{"formula": "gaseous HfCl4(OH2)⁻", "case": "doublet, anion of: aquatetrachlorohafnium", "xc": "ωB97X-D3(BJ)", "charge on the Hf atom from Hirshfeld population analysis (HPA) [e]": 0.31, "least positive Hirshfeld charge at a single Cl center [e]": -0.36, "most positive Cl net atomic charge by Hirshfeld partitioning [e]": -0.33, "Hirshfeld charge on the aqua ligand [e]": 0.07, "Hirshfeld spin population on the Hf atom": 0.82, "minimum Hirshfeld atomic spin population ρs(Cl)": 0.03}
{"formula": "bixbyite In2O3", "sg": "Ia-3", "case": "Ga on In's site, on the In site with 6 O neighbours at a mean 2.18 Å, net spin 1 μB at charge +1 and 0 μB at charge 0", "xc": "HSE06", "remark": "from an extrapolated curve; such values missed their lab check", "energy released on relaxing charge state +1 from the equilibrium geometry of charge state 0 to its own [eV]": 0.84, "SHR in charge state +1, from the geometry of charge state 0": 28}
{"formula": "gas-phase reaction EtCpH → cyclo[C(CHCH3)CHCHCHCH] + H2", "case": "EtCpH: 1-ethylcyclopentadiene", "xc": "RPBE//PBE0-D3(BJ)", "remark": "not checked against measurements", "ΔHr(T = 298 K) [kJ/mol]": 78.3}
{"formula": "regular Zn–O bond near the a-SiO₂/a-InGaZnO₄ interface (model 2)", "case": "0.1 Å into the amorphous SiO2 from interface 1, total charge 0, reaction: Zn-O + H2 → Zn-H + H-O", "xc": "HISS + transition-state theory with a kT/h prefactor", "remark": "one path at one site in one model; may include a change elsewhere in the stack; not checked against measurements", "log10(kf/s⁻¹) with zero-point energy correction at 125 °C": -7.1, "log10(kf/s⁻¹) with zero-point energy correction at 400 °C": 1.3, "decadic logarithm of the ZPVE-corrected rate constant of the reverse reaction in s⁻¹ at 125 °C": -3.4, "decadic logarithm of the ZPVE-corrected rate constant of the reverse reaction in s⁻¹ at 400 °C": 3.5}
{"formula": "zinc-blende SiGe", "case": "C at an interstitial site, an ordered alloy, charge +1, spin 1/2, about C2v symmetry, nucleus: Si with 4 Ge at 2.38 to 2.40 Å, 6.94 Å from the atom with the most spin, mean of 4 alike", "xc": "DD-PBE0 on HSE06 geometries", "remark": "sensitive to the k-mesh", "local spin population from Voronoi analysis [electrons]": 0.002}
{"formula": "clean (2 × 1) Si(001) surface", "case": "band of the Ge-H stretch of GeH bonded to three Si (one mode per cell) at the reacting site after the step AsH3(g) → AsH2* + H* (at the two atoms of one dimer (bare Si and bare Ge)), 2.4 nm² surface cell", "xc": "r²SCAN+rVV10", "remark": "the product may have lower forms", "harmonic frequency [cm⁻¹]": 2081, "Morse-corrected vibrational frequency [cm⁻¹]": 2002, "harmonic wavenumber with deuterium substituted for hydrogen [cm⁻¹]": 1482}
{"formula": "scission of SiClF* into SiF* and Cl* on Si-terminated MnP-type RhSi(011) (cell axes ordered b < a < c)", "xc": "rev-vdW-DF2", "remark": "not checked against measurements", "surface reaction energy ΔE, each adsorbate in its own cell [eV]": 0.03}
{"formula": "dissociative electron ionisation of an isolated WF₂Cl₂ molecule into WF₂Cl⁺, atomic chlorine and 2 outgoing electrons", "xc": "CCSD(T)//ωB97X-D3(BJ)", "remark": "not checked against measurements; a ground state's spin is unsure", "thermodynamic threshold energy at 0 K [eV]": 12.04}
{"formula": "clean Ge(001)-2×1, strained by −3.0% in its plane", "case": "reaction SiH4(g) → SiH3* + H* (dissociative adsorption) at the two atoms of one dimer (bare Ge and bare Ge), 2.41 nm² cell", "xc": "r²SCAN+rVV10", "product-state bond length of the newly formed Si–Ge bond [Å]": 2.37, "product-state bond length of the newly formed H–Ge bond [Å]": 1.54}
{"formula": "bare Mo(110)", "case": "C atom (bonded to 2 H, N and C) of intact adsorbed BuNH2, coverage 0.89 per nm²", "xc": "r²SCAN ΔSCF on r²SCAN+rVV10 geometries", "remark": "not checked against measurements", "core-level C 1s binding-energy shift (relative to C bonded to 2 H, N and C in gaseous BuNH2, after adding the adsorbate-free surface's work function) [eV]": -0.53, "initial-state part of the C 1s shift (relative to C bonded to 2 H, N and C in gaseous BuNH2, after adding the adsorbate-free surface's work function) [eV]": 1.86, "final-state (screening) part of the C 1s shift (relative to C bonded to 2 H, N and C in gaseous BuNH2, after adding the adsorbate-free surface's work function) [eV]": -2.39}
{"formula": "OH-terminated amorphous Al₂O₃ (7.2 OH nm⁻²)", "case": "reaction BCl3 → BCl2* + Cl*, surface cell area 1.11 nm²", "xc": "rev-vdW-DF2//r²SCAN+rVV10", "remark": "not checked against measurements; one patch of a glass that a learned potential made; other bonds change too; the slab has a lower form", "ΔE, separated reactants → adsorbed products [eV]": -1.31}
{"formula": "cubic InAs", "sg": "F-43m, #216", "case": "Y atom occupying an In lattice site, charge state q = 0", "xc": "r2SCAN", "Y–As interatomic distance (4 closest As neighbours) [Å]": 2.76}
{"formula": "gaseous Ge(SiCl3)Cl3", "case": "name: trichloro(trichlorosilyl)germane", "xc": "ωB97M-V//ωB97X-D3(BJ)", "Cl 3p weight in the excess-electron MO of the relaxed anion [%]": 45, "Ge 4s weight in the excess-electron MO of the relaxed anion [%]": 24, "Ge 4p weight in the excess-electron MO of the relaxed anion [%]": 23, "root-mean-square radius of the excess electron's orbital at the optimized anion geometry [Å]": 2.3}
{"formula": "gaseous MoOCl(OiPr)", "case": "name: chloro(isopropoxo)oxomolybdenum", "xc": "ωB97M-V without VV10//ωB97X-D3(BJ)", "remark": "not checked against measurements", "isotropic static electronic polarizability [Å^3]": 14.7}
{"formula": "hydrogenated amorphous carbon with 36 atomic percent hydrogen (simulated as C₉₆H₅₄)", "case": "reaction C=C + H2O → C(OH)-CH of one molecule with one C=C bond, for the bond with the lowest-energy transition state found", "xc": "r²SCAN+rVV10", "remark": "barely checked against measurements; the glass is a bond-switching model; probably about 0.2 eV too low, to judge by coupled cluster on molecules", "transition-state energy above the molecule's lowest state beside the bond [eV]": 1.80}
{"formula": "HfCl₄ on CH₃-passivated amorphous SiO₂ with 4.1 Si-bound CH₃ groups per square nanometre", "case": "not dissociated, surface concentration 0.69E14 cm-2", "xc": "RPA+rSE@PBEsol//r²SCAN+rVV10", "remark": "not checked against measurements; one small patch, and a learned potential made the glass; at best metastable, as a reacted form is lower in r2SCAN+rVV10", "binding energy to the surface (negative if bound) [eV]": -0.97}
{"formula": "a-Si₃N₄ slab terminated by NH₂ (4.3 nm⁻²) and NH (4.3 nm⁻²)", "case": "reaction [C5H9O2]* + Mo(CO)6 → [C5H9O2]Mo(CO)5* + CO at a full inhibitor layer of pivalic acid (bound by tBuCOOH + NH2* → C5H9O2* + NH3; 3.4 per nm²), surface cell area 1.16 nm², p = 10 Pa", "xc": "transition-state theory on r²SCAN+rVV10", "remark": "not checked against measurements; from a constrained structure, not a true saddle; its edge-sharing tetrahedra may be unusually reactive; one patch of a glass that a learned potential made; the slab has a lower form; with estimated vibrations", "Arrhenius Ea of the reaction from the adsorbed state at 250 °C [eV]": 1.70, "base-10 logarithm of the Arrhenius A factor for reaction from the adsorbed precursor state in s⁻¹ at 250 °C": 12.2, "common logarithm of the forward reaction rate coefficient (per second, from the adsorbed state) at 250 °C": -4.1, "log10 of the backward rate constant (s⁻¹) at 250 °C": 12.5, "log10 of the reactive uptake coefficient at 250 °C": -18.1}
{"formula": "freestanding (010)-oriented HfO₂ thin film 4 cation layers thick, cut from the ferroelectric orthorhombic Pca2_1 phase", "case": "c-axis polarization, 2 H₂O added to each side of the slab, in-plane cell area 26 Å²", "xc": "one-shot HSE06 on r²SCAN+rVV10 orbitals and geometries", "remark": "the same calculation in r2SCAN+rVV10 missed its lab check", "E_surf (mean of both faces, relative to the crystal and free H2O at 0 K) [J/m^2]": -0.07, "adsorption energy per H₂O relative to the bare film (negative if favorable) [eV]": -1.633}
{"formula": "amorphous In-Ga-Zn oxide (In:Ga:Zn = 4:1:1)", "case": "O atom (bonded to 2 In and 1 Ga; to 2 In, 1 Ga and 1 Zn without the defect; 2.81 Å from the defect) at an O vacancy holding two H (charge +2; as one H on metal and a hydroxyl; the missing O was bonded to 2 In, 1 Ga and 1 Zn; nearest metals In at 1.6 Å, Ga at 2.4 Å, In at 2.5 Å, Zn at 2.8 Å and In at 3.7 Å)", "xc": "r2SCAN", "remark": "not checked against measurements; a learned potential made the glass; without the cell's charged background, about 0.2 eV higher per unit of positive charge; with the core hole its sign may differ", "initial-state O 1s core-level binding energy shift relative to the O average in the defect-free film [eV]": 0.23, "initial-state O 1s core-level binding energy shift relative to the same atom in the defect-free structure [eV]": -0.04}
{"formula": "the second transition state in the aqueous oxidation of the Si-Si bond of SiH2-SiH2 in the ring SiH2(SiH2)3 (a cluster model of amorphous silicon) by peracetic acid", "case": "3 further explicit waters, etchant at 1 mol/L, multistep oxidation; at this point: Si-O forms, Si-Si breaks, O-O breaks and 2 H transfers", "xc": "B3LYP-D4/C-PCM", "d(Si–Si) for the bond to the leaving group [Å]": 2.457, "imaginary-mode frequency νi (magnitude) [cm⁻¹]": 399, "forming Si–O bond distance [Å]": 2.713, "angle of the bond being formed to the leaving-group bond [deg]": 41}
{"formula": "gas-phase reaction Ti(SiMe3)(OMe)3 → Ti(OMe)3 + SiMe3", "xc": "ωB97M-V//PBE0-D3(BJ)", "remark": "not checked against measurements", "DH_298 (bond dissociation enthalpy) [kJ/mol]": 192.2, "Gibbs free energy of reaction at 298 K and 1 bar [kJ/mol]": 130, "Gibbs free energy of reaction at 500 K and 1 bar [kJ/mol]": 85, "Gibbs free energy of reaction at 700 K and 1 bar [kJ/mol]": 41}
{"formula": "Si-doped rutile TiO₂ (1 Si replacing Ti in 8 formula units)", "case": "coherent (110) epitaxy on IrO₂, film symmetry Cm, indexed on the ideal rutile cell with a ≤ b", "xc": "LDA", "remark": "the same calculation in r2SCAN+rVV10 missed its lab check; for one orientation of the dopants; the cell is polar, so this may be a frozen ferroelectric's response; r2SCAN+rVV10 missed a lab check of how strain shifts anatase's soft mode; undoped rutile TiO2 comes out much too soft", "soft TO mode frequency for E ∥ a [cm⁻¹]": 122, "soft-mode frequency ωs in the b direction [cm⁻¹]": 122, "soft-mode frequency along the c axis [cm⁻¹]": 202, "proportion of the ionic dielectric response along a arising from the soft phonon": 0.11, "proportion of the ionic dielectric response along b arising from the soft phonon": 0.11, "soft-mode share of the c-axis lattice permittivity": 0.11}
{"formula": "SF4 adsorbed on bare Rh(111)", "case": "coverage 1.01 per nm², intact", "xc": "rev-vdW-DF2", "minimum S-Rh distance between adsorbate S and surface Rh [Å]": 2.35}
{"formula": "hydroxylated monoclinic ZrO2(-111), with 4.5 bridging OH per nm²", "case": "bis(ethylcyclopentadienyl)ruthenium adsorbed on a full inhibitor layer of aniline (bound by aniline + OH* → C6H6N* + H2O; 2.3 per nm²), less one molecule per cell,, 1.33 nm² cell", "xc": "transition-state theory on r²SCAN+rVV10", "remark": "not checked against measurements; with estimated vibrations", "Arrhenius activation energy Ea,des for desorption of the intact molecule, T = 250 °C [eV]": 1.08, "log10 of the prefactor of molecular desorption in s⁻¹ at 250 °C": 18.2, "log10[k_des,mol (s⁻¹)] at 150 °C": 5.3, "log10[k_des,mol (s⁻¹)] at 250 °C": 7.8, "log10[k_des,mol (s⁻¹)] at 350 °C": 9.5}